| Formula | Symmetry | Method | Difference between the lowest direct and fundamental band gaps (E_dir − Eg) in DD-r2SCANH [eV] |
|---|---|---|---|
| Y₂O₄ | C2/m | DD-r2SCANH with spin-orbit coupling | 0.15 |
| LaP₃O₉ | C222₁ | DD-r2SCANH with spin-orbit coupling | 0.00 |
| ScGaN2 | Pna21 | DD-r2SCANH with spin-orbit coupling | 0.00 |
| TiMgN₂ | R3̄m | DD-r2SCANH | 1.16 |
| ZrSi₂O₆ | C2/c | DD-r2SCANH with spin-orbit coupling | 0.11 |
| ZnSnN2 | Pmc21 | DD-r2SCANH with spin-orbit coupling | 0.00 |
| Ag3PS4 | Pmn21 | DD-r2SCANH with spin-orbit coupling | 0.02 |
| columbite-type Nb₂MgO₆ | - | DD-r2SCANH with spin-orbit coupling | 0.00 |
| ZrCu₂K₂Te₄ | Fmm2 | DD-r2SCANH with spin-orbit coupling | 0.00 |
| O3-NaScO2 | R-3m | DD-r2SCANH | 0.73 |
| AlGeSe | R3̄m | DD-r2SCANH with spin-orbit coupling | 0.02 |
| clinopyroxene ZnSiO₃ | C2/c | DD-r2SCANH with spin-orbit coupling | 0.15 |